- stack of pseudomorphic Ge on Si(001), IF1: TASK (remark: the same calculation in HSE06 missed its lab check) valence band offset (VBM of Ge less that of Si) 0.94 eV
- MoS₂/CuInP₂S₆ heterostructure (monolayer on polar monolayer), 2×2/1×1 stack, matching strain applied to the polar layer, its Cu-free side facing MoS₂ and its polarization P pointing away: r2SCAN+rVV10 (remark: not checked against measurements) valence band offset (MoS₂ VBM minus polar-layer VBM) 0.581 eV, top of the MoS₂ valence band referred to the vacuum level under the polar layer -5.586 eV, CBM offset ΔE_CBM of MoS₂ referenced to the polar layer 0.675 eV, conduction band minimum of MoS₂ relative to the vacuum level below the polar layer -3.854 eV